Calculated properties

Compound, System, Functional, Remark, EB(F 1s) minus EB of F bonded to C in gaseous C₄F₆ (F–C 1.35 Å) [eV], "Initial-state part of the F 1s shift (relative to F bonded to C in gaseous C4F6, F-C 1.35 Å) [eV]", "Final-state (screening) part of the F 1s shift (relative to F bonded to C in gaseous C4F6, F-C 1.35 Å) [eV]"
pristine monoclinic HfO₂(-111), "F atom (bonded to Hf of the surface) of reacted hexafluorobutadiene (split into C4F5 (on Hf and O) and F (on Hf)), adsorbed at an areal density of 0.76/nm²", r2SCAN ΔSCF on r2SCAN+rVV10 geometries, not checked against measurements; other products may be lower, -4.96, -3.09, -1.87